First-principles data

| crystal | case | method | remark | result |
|---|---|---|---|---|
| Sn_Ga with added H near the a-HfO2/a-InGa3Zn2O8 interface | at a depth of 1.4 Å in amorphous InGa3Zn2O8 from interface 1 | HISS | one site in one model; includes a wider rearrangement of the stack; the passivant doesn't stay bonded at the defect; not checked against measurements | energy gain on capture of a free H atom (positive if bound) without change of the charge state +1 1.59 eV; H binding energy with EF at the valence band edge of a-InGa3Zn2O8 (free-atom reference, positive = bound) 6.84 eV; energy released on binding a free H atom, with the Fermi level at mid-gap of amorphous InGa3Zn2O8 4.93 eV; binding energy Eb referenced to an isolated H atom, positive for a bound state, for the Fermi level at the conduction band minimum of amorphous InGa3Zn2O8 3.03 eV |
| isolated slab with 6 metal-atom layers built from bulk antipolar Pbca ZrO2 in the (100) orientation | reference cell for hkl: 10.1 × 5.3 × 5.1 Å, O → NH substitutions per face: 2 per 27 Å² | r²SCAN+rVV10 | not checked against measurements | mean d(M–NH2) for surface NH2 bonded to 2 cations 2.29 Å; average q_Bader of surface NH2 bound to 2 cations -0.62 e; mean cation–O bond length for 2-coordinate O at the surface 2.01 Å; mean Bader charge of 2-coordinate oxygen at the surface -1.28 e; mean cation–O bond length for 4-coordinate O at the surface 2.22 Å; mean Bader charge of 4-coordinate oxygen at the surface -1.38 e |
| Na_Mo in free-standing monolayer 2H-MoS2 | - | r²SCAN+rVV10 | a lower bound, as the guest's own compounds aren't counted; not checked against measurements | neutral dopant formation energy in Mo-rich conditions with bcc Na as the dopant reference 5.56 eV; neutral dopant formation energy in S-rich conditions with bcc Na as the dopant reference 2.79 eV |
| gas-phase reaction TaF5(C2H4) → TaF5 + C2H4 | - | a collision-limit estimate on r²SCAN-D4//PBE0-D3(BJ) | not checked against measurements | log10 of an upper bound on the high-pressure rate constant in s⁻¹ at 200 °C 12.8 |